Calculations on a single Ru adatom on the Mo_0.75Ag_0.25 top layer of Mo(110) with r²SCAN+rVV10 (remark: this method missed its lab check on metal adatoms; the adatom is metastable, as it's lower once it enters or rearranges the surface; the added element's arrangement is assumed) yield an adsorption energy from the free atom (negative if bound) of -6.182 eV. Calculations on a single Cu adatom on Ru(0001) with a quarter monolayer of S with RPBE (remark: the same calculation in r2SCAN+rVV10 missed its lab check on metal adatoms; the added element's arrangement is assumed) yield an adsorption energy from the free atom (negative if bound) of -2.481 eV. Calculations on a single Cu adatom on Ta(110) with Mo in a quarter of its top layer with r²SCAN+rVV10 (remark: this method missed its lab check on metal adatoms; the program warned about an electronic state; the added element's arrangement is assumed) yield an adsorption energy from the free atom (negative if bound) of -4.007 eV. With r²SCAN+rVV10, we obtain for an isolated O adatom on Co(0001) (remark: not checked against measurements) an adsorption energy from the free atom (negative if bound) of -5.671 eV. Calculations on a single adsorbed W atom on W(110) surface-alloyed with Al to 25% of the top layer with r²SCAN+rVV10 (remark: this method missed its lab check on metal adatoms; the added element's arrangement is assumed) yield an adsorption energy from the free atom (negative if bound) of -6.543 eV. Calculations on a single adsorbed Rh atom on Rh(111) surface-alloyed with Cr to 25% of the top layer with RPBE (remark: the same calculation in r2SCAN+rVV10 missed its lab check on metal adatoms; the program warned about an electronic state; the added element's arrangement is assumed) yield an adsorption energy from the free atom (negative if bound) of -4.110 eV. With r²SCAN+rVV10, we obtain for a lone ruthenium adatom on a pseudomorphic Al monolayer film on Cu(111) (remark: this method missed its lab check on metal adatoms; the adatom is metastable, as it's lower once it enters or rearranges the surface; the adatom is partly embedded, or the surface buckles under it; the added element's arrangement is assumed) an adsorption energy from the free atom (negative if bound) of -5.787 eV. With PBEsol, we obtain for a single Ta adatom on clean Si(100)-p(2×2) with buckled dimers (remark: the same calculation in r2SCAN+rVV10 missed its lab check on metal adatoms) an adsorption energy from the free atom (negative if bound) of -7.570 eV.